Simulation summary

[HSE06] Al1 Sb8 Tl7 (space group F-43m, cubic): calculated bandgap energy = 0.00 eV
[HSE06] Ge5TeSe4 (space group C2/m): calculated bandgap energy = 0.29 eV